Simulation summary

adsorbate-free Mo(110), Mo atom (in F4Mo; bonded to 4 F, and to Mo of the surface) of reacted MoF6 (split into F4Mo (on Mo) and 2 × F (on Mo)), surface coverage 0.89 nm⁻² by PBEsol ΔSCF on r2SCAN+rVV10 geometries (remark: not checked against measurements; other products may be lower; less sure for a transition metal in a compound) -> Mo 3d5/2 BE shift from Mo with 6 bonded F neighbors in MoF₆ vapor (WF of the adsorbate-free surface added) -9.27 eV